compound, symmetry, system, functional, result
Sc7In3N2, I4/mmm, "temperature: 300, grain: 20", Boltzmann equation in r²SCAN, "r2SCAN BTE mode-averaged phonon linewidth normalized by frequency at 300 K 0.75 %; proportion of κL due to wave-like phonon tunnelling at 300 K (Boltzmann equation, r2SCAN) 1.54 %"
NbSeSCl2, C2/m, "wavelength: 355, thickness: 2000, diameter: 80, bias: 5, gap: HSE06, bands: semilocal", AMSET (on r²SCAN's bands), μn (photodiode) 28.9 cm²/Vs; hole drift mobility in the photodiode 11.2 cm²/Vs
Cu3ZnV4O14, "P1, triclinic", -, r²SCAN+U with independent particles and r²SCAN+U's gap, polarization-dependent absorption edge shift 0.09 eV; electronic contribution to the relative permittivity at the independent-particle level 4.99; abs. coeff. (589 nm) 0.00 per μm; theoretical maximum solar cell efficiency for a film 30 nm thick 4.74 %
Hg2SnSiP4, "I-4, tetragonal", -, hybrid DFT (HSE06), calculated minimum direct band gap 1.20 eV; volumetric mass density 6.03 g/cm^3; E_hull (compound itself excluded from the hull) 7 meV atom⁻¹